Computed values

Task: estimate the r2SCAN ΔSCF on r2SCAN+rVV10 geometries result for a surface Ga atom (bonded to 3 As, and to Cl of the adsorbate; 0.4 Å below the adsorbate-free surface's top heavy atom) beside reacted SiH2Cl2 (split into ClH2Si (on As) and Cl (on Ga)) on clean (110)-oriented In0.5Ga0.5As surface (adsorbed at a surface density of 0.69 × 10¹⁴ per cm²) (remark: its lab check passed, but had no case like this; the alloy is an ordered stand-in; other products may be lower).
Answer: E_B(Ga 2p3/2) − E_B(substrate Ga 2p3/2) 0.11 eV, Ga 2p3/2 CLS in the initial-state approximation, relative to the substrate peak -0.23 eV and final-state contribution to the Ga 2p3/2 core-level shift relative to the substrate peak 0.34 eV

Task: estimate the GGA-PBEsol result for Li+B co-substituted rocksalt ZnO (cation-site fractions: 8.33% Li, 8.33% B) (fully relaxed, single Zn40Li4B4O48 SQS) (remark: the same calculation in HSE06 missed its lab check).
Answer: calculated band-gap energy (counting any defect levels) 1.23 eV